First-principles data

1. BaTi10O20 (P-1), (01-1) surface, ending in Ba over 5 O: r²SCAN+U tensile surface stress averaged over directions 0.5 N/m
2. YbCd2Sb2 (P-3m1), (0001) surface, ending in Cd over Sb: r²SCAN+rVV10 tensile surface stress averaged over directions -0.3 N/m
3. Sr2AgAuO4 (C2/m), (110) surface, ending in half a plane of SrAg over O: r2SCAN tensile surface stress averaged over directions 0.4 N/m
4. YScZn2Sn2 (P63/mmc, no. 194), (10-10) face, top layer ZnSn, then YSc: r2SCAN tensile surface stress averaged over directions 1.8 N/m
5. La2Rh3Sn5 (Ibam, no. 72), (010) face, top layer Sn, then LaRh: r2SCAN tensile surface stress averaged over directions 1.6 N/m
6. Sc4As3Te (P63/mmc, no. 194), (0001) face, top layer a half-occupied layer of Te, then Sc: r2SCAN tensile surface stress averaged over directions 0.3 N/m
7. SrIr2GaSi (P4/nmm, no. 129), (100) face, top layer SrIr2GaSi, then SrIr2GaSi: r2SCAN tensile surface stress averaged over directions 1.9 N/m
8. KNbS2 (P63/mmc, no. 194), (10-10) face, top layer a half-occupied layer of KNb, then S: r2SCAN tensile surface stress averaged over directions 0.4 N/m